DFT results

wurtzite ZnO (space group P63mc), Mo on Zn's site, charge +2, spin 1, about C3v symmetry, nucleus: Zn with 4 O at 1.92 to 2.13 Å, 3.05 Å from the atom with the most spin, mean of 3 alike
functional: r2SCAN on HSE06 geometries
remark: the isotropic part lacks core polarization
isotropic hyperfine coupling constant of ⁶⁷Zn: 12.4 MHz
⁶⁷Zn anisotropic hyperfine constant b (A∥ = a + 2b): 0.23 MHz